DFT results

crystal  symmetry  case  theory  remark  result
ε-tricobalt nitride  -  +0.8% biaxial strain in the (10-10) plane  HSE06  -  density of states within about 0.2 eV of the Fermi level 0.090 states/eV per atom; spin polarisation near the Fermi level 40.89 %; largest spin moment on one atom 1.484 μB
PdZn2Al  #194  -  LAK  -  density of states within about 0.2 eV of the Fermi level 0.217 states/eV per atom
YNi2  #227  -  PBEsol  -  density of states within about 0.2 eV of the Fermi level 0.490 states/eV per atom
Ca2PdAu3Cd2  #156  -  r2SCAN  -  density of states within about 0.2 eV of the Fermi level 0.357 states/eV per atom; shear modulus (Hill average) 23.22 GPa; Young's modulus (Hill average) 63.23 GPa; elastic constant C11 113.3 GPa; elastic constant C12 74.98 GPa; elastic constant C13 52.74 GPa
LaAu4Cd3  #123  -  r2SCAN  -  density of states within about 0.2 eV of the Fermi level 0.389 states/eV per atom
Mo2NiAs  P21/m  on the lattice of Ta2NiAs  PBEsol  -  density of states within about 0.2 eV of the Fermi level 0.731 states/eV per atom
Pt4Cu3Al  #139  +2% biaxial strain in the (001) plane, other dimensions held  PBEsol  -  density of states within about 0.2 eV of the Fermi level 0.398 states/eV per atom; energy relative to the unstrained cell 14.53 meV/atom; mean in-plane stress, positive in tension 8.258 GPa
BaCdCu2P2  #164  on the lattice of BaMgCu2P2  PBEsol  -  density of states within about 0.2 eV of the Fermi level 0.119 states/eV per atom
Ge3S2Te4  #156  -  r2SCAN+rVV10  -  density of states within about 0.2 eV of the Fermi level 0.618 states/eV per atom
Mo2VSi2  #127  -  WC  -  density of states within about 0.2 eV of the Fermi level 0.858 states/eV per atom
WNi4  #87  on the lattice of MnNi4  LDA  -  density of states within about 0.2 eV of the Fermi level 0.815 states/eV per atom
NpCuNO  #129  -  PBEsol  -  density of states within about 0.2 eV of the Fermi level 1.481 states/eV per atom; spin polarisation near the Fermi level 99.43 %; largest spin moment on one atom 3.157 μB
Ca2LiPt4Ge3  P-4m2  -  PBEsol  -  density of states within about 0.2 eV of the Fermi level 0.539 states/eV per atom; elastic constant C11 128.6 GPa; elastic constant C12 79.54 GPa; elastic constant C13 106.7 GPa; elastic constant C33 164.9 GPa; elastic constant C44 39.98 GPa
TiWMoCo  #44  +1% uniaxial strain along [010]  HSE06  -  density of states within about 0.2 eV of the Fermi level 0.567 states/eV per atom; spin polarisation near the Fermi level 30.29 %; largest spin moment on one atom 1.934 μB; energy relative to the unstrained cell 1.168 meV/atom; uniaxial stress, positive in tension 2.672 GPa
Nb3Si2  #127  at 10 GPa  PBEsol  doubtful: the average over energy may be far from the value at the Fermi level itself, and can even change the other way  density of states within about 0.2 eV of the Fermi level 0.686 states/eV per atom
Ni4AgAl5  #123  -  HSE06  doubtful  density of states within about 0.2 eV of the Fermi level 0.235 states/eV per atom